{"formula": "Pb2Sc5Zr2N6", "sg": "I4/mmm", "case": "(001) surface", "xc": "r²SCAN+rVV10", "γ_surf [J m-2]": 0.39}
{"formula": "CaMgPCl", "sg": "P6₃mc", "case": "(101̄0) slab", "xc": "DFT (r2SCAN)", "γ_surf [J m-2]": 0.57}
{"formula": "SrAs", "sg": "P6̄2m", "case": "(101̄2) slab", "xc": "DFT (r2SCAN)", "γ_surf [J m-2]": 0.75}
{"formula": "HfTa2C3", "sg": "Immm", "case": "(103) surface", "xc": "DFT (r2SCAN)", "γ_surf [J m-2]": 1.78}
{"formula": "KTi5O4", "sg": "P63mc", "case": "(0001) surface", "xc": "r²SCAN+rVV10", "γ_surf [J m-2]": 0.63}
{"formula": "Ru₄SnGe₂Si", "sg": "P1", "case": "(210) slab", "xc": "DFT (r2SCAN)", "γ_surf [J m-2]": 1.71}
{"formula": "NbPtAl", "sg": "Imma", "case": "(010) surface", "xc": "DFT (r2SCAN)", "γ_surf [J m-2]": 2.40}
{"formula": "LuCoGa", "sg": "Pnma", "case": "(101) slab", "xc": "DFT (r2SCAN)", "γ_surf [J m-2]": 1.31}
{"formula": "CdZn2F6", "sg": "Pbcn", "case": "(111) surface", "xc": "DFT (r2SCAN)", "γ_surf [J m-2]": 0.62}
{"formula": "Tl₃PO₄", "sg": "P6₃", "case": "(123̄0) slab", "xc": "r²SCAN+rVV10", "γ_surf [J m-2]": 0.31}
{"formula": "Li₂MgSn₂Se₄", "sg": "R3m", "case": "(112̄0) slab", "xc": "r²SCAN+rVV10", "γ_surf [J m-2]": 0.51}
{"formula": "Co₂₀TaSe₄₂", "sg": "R3̄", "case": "(101̄1) slab, non-spin-polarized", "xc": "r²SCAN+rVV10", "γ_surf [J m-2]": 0.83}
{"formula": "FeCoGe2", "sg": "P21", "case": "(100) surface", "xc": "DFT (r2SCAN)", "γ_surf [J m-2]": 1.19}
{"formula": "LiCu2SbS4", "sg": "I-42m", "case": "(111) surface", "xc": "r²SCAN+rVV10", "remark": "may be polar", "γ_surf [J m-2]": 0.57}
{"formula": "Ba₃Sr₆Mg₆Cu₆As₄P₈", "sg": "C2/m", "case": "(011) slab", "xc": "DFT (r2SCAN)", "γ_surf [J m-2]": 0.78}
{"formula": "TeI", "sg": "P3̄m1", "case": "(112̄1) slab", "xc": "r²SCAN+D4", "γ_surf [J m-2]": 0.18}